Simulation summary

Task: estimate the DFT-LDA result for SiO2 (silica) (P6222, #180) (remark: doubtful: it includes the strain energy of another functional's geometry).
Answer: total energy with respect to the C2/c structure 47.86 meV atom⁻¹